Computed values

HSE06+D3(BJ) predicts that neutral antisite tungsten on the titanium sublattice in ordered TiW0.5Mo0.5S4 (Imm2) (24-atom cell, from the pure elements) (remark: doubtful: it includes the strain energy of another functional's geometry) has a ΔEf of 2.2 eV.
PET-OMat-S (machine-learned potential) predicts that the (110) face of AuC2Rb (P4/mmm) (9.5 Å film) has a surface energy per unit area of 0.1 J/m2.